rock salt scandium monophosphide in Fm-3m by derived from the RPA on formation and cohesion (on PBEsol's orbitals) -> RPA formation energy of the compound per P atom -3.22 eV